Computed values

DFT-HSE06 run on AuCuIn₂O₄ (P6̄m2), at 4 GPa finished: computed band gap Eg = 1.32 eV